With rVV10, we obtain for neutral Pt(Zr) in ZrPt₅As (P4/mmm, no. 123) (28 atoms per supercell) a density of states N(E) averaged over approximately EF ± 0.4 eV of 0.457 states/eV per atom.
With DFT (r2SCAN), we obtain for HfZr₂N₃ (P6̄m2, no. 187) a density of states N(E) averaged over approximately EF ± 0.4 eV of 0.236 states/eV per atom.
With DFT (r2SCAN), we obtain for neutral V(Rh) in RhAg₂In (P4/mmm, no. 123) (32 atoms per supercell) a density of states N(E) averaged over approximately EF ± 0.4 eV of 0.303 states/eV per atom.
Calculations on Ba₂Ag₃InAl₄ (P4̄m2, no. 115) with r2SCAN+SOC yield a density of states N(E) averaged over approximately EF ± 0.4 eV of 0.524 states/eV per atom.
Calculations on As(Ge) (site 2 of 2) in IrPd₃Ge₂Si₂ (Pm, no. 6) (25% As doping) with r2SCAN-L yield a density of states N(E) averaged over approximately EF ± 0.4 eV of 0.288 states/eV per atom.
Calculations on neutral Nᵢ in Mg₄Ga₂N (I4₁/amd, no. 141) (28 atoms per supercell) with DFT (PBEsol) yield a density of states N(E) averaged over approximately EF ± 0.4 eV of 0.203 states/eV per atom.
Calculations on Si(C) in Zr₃CN₂ (P6̄m2, no. 187) (1 in every 6 substituted) with hybrid DFT (HSE06) yield a density of states N(E) averaged over approximately EF ± 0.4 eV of 0.214 states/eV per atom.
With DFT (r2SCAN), we obtain for PtCoNi₂Ge₄ (Pm, no. 6) a density of states N(E) averaged over approximately EF ± 0.4 eV of 0.326 states/eV per atom and an energy relative to the composition-weighted average of PtNi₃Ge₄ and PtCo₃Ge₄ in their Pm forms of -16.17 meV per atom.
Calculations on Zn(Au) in Sr₂Au (I4/mcm, no. 140) (1 in every 8 substituted) with BEEF-vdW yield a density of states N(E) averaged over approximately EF ± 0.4 eV of 0.822 states/eV per atom.
Calculations on a neutral Y vacancy (4-fold site) in Y4RuIr (C2/c) (24-atom cell) with hybrid DFT (HSE06) yield a density of states N(E) averaged over approximately EF ± 0.4 eV of 0.556 states/eV per atom.
Calculations on La₃Au₈Al₃ (P1̄, no. 2) with DFT (r2SCAN) yield a density of states N(E) averaged over approximately EF ± 0.4 eV of 0.485 states/eV per atom.
With hybrid DFT (HSE06), we obtain for Co(Pt) in SrPt₂GaAl (I4̄m2, no. 119) (1 in every 10 substituted) a density of states N(E) averaged over approximately EF ± 0.4 eV of 0.407 states/eV per atom.
With HISS, we obtain for Cu(Si) in Co₂Si (Pnma, no. 62) (1 in every 8 substituted) a density of states N(E) averaged over approximately EF ± 0.4 eV of 0.157 states/eV per atom, a degree of spin polarisation around EF of 23.15 %, a net magnetic moment of the simulation cell (spin only) of 23.53 Bohr magnetons and a maximum atom-resolved spin moment of 1.752 Bohr magnetons.
With DFT (LDA), we obtain for Zr₃Se₂Te₄ (P3̄m1, no. 164) a density of states N(E) averaged over approximately EF ± 0.4 eV of 0.317 states/eV per atom.
Calculations on Sr5Ge2Sb (Fmmm) with HSEsol yield a density of states N(E) averaged over approximately EF ± 0.4 eV of 0.253 states/eV per atom.
With DFT (r2SCAN), we obtain for VMoSb₄ (Cm, no. 8) a density of states N(E) averaged over approximately EF ± 0.4 eV of 0.480 states/eV per atom.
With vdW-DF-cx, we obtain for a neutral Si-on-Au antisite in Y2Ir3AuSi4 (C222) (40-atom cell) a density of states N(E) averaged over approximately EF ± 0.4 eV of 0.507 states/eV per atom.
With HSE06+D3(BJ), we obtain for Br(S) (site 5 of 5) in Sn₄S₅SeTe₂ (Pm, no. 6) (1 in every 10 substituted) a density of states N(E) averaged over approximately EF ± 0.4 eV of 0.177 states/eV per atom.
Calculations on ScMn₂Al₅ (I4/mmm, no. 139) with LDA (VWN) yield a density of states N(E) averaged over approximately EF ± 0.4 eV of 0.534 states/eV per atom, a degree of spin polarisation around EF of -15.84 % and a maximum atom-resolved spin moment of 2.321 Bohr magnetons.
With rVV10, we obtain for NbW₃Se₇Te (P3m1, no. 156) a density of states N(E) averaged over approximately EF ± 0.4 eV of 0.309 states/eV per atom.
Calculations on GaAl₂N₂P (P3m1, no. 156) with r2SCAN+SOC yield a density of states N(E) averaged over approximately EF ± 0.4 eV of 0.064 states/eV per atom.
Calculations on VMnGa (I4mm) with DFT (PBEsol) yield a density of states N(E) averaged over approximately EF ± 0.4 eV of 0.826 states/eV per atom.
Calculations on a neutral C interstitial in Ba2ScPbO6 (Fm-3m) (30-atom cell) with HSEsol (remark: doubtful: the average over energy may be far from the value at the Fermi level itself, and can even change the other way) yield a density of states N(E) averaged over approximately EF ± 0.4 eV of 0.088 states/eV per atom.
Calculations on HfZrVTe₆ (Cm, no. 8) with HSE06+D3(BJ) yield a density of states N(E) averaged over approximately EF ± 0.4 eV of 0.228 states/eV per atom, a degree of spin polarisation around EF of 14.58 % and a maximum atom-resolved spin moment of 2.039 Bohr magnetons.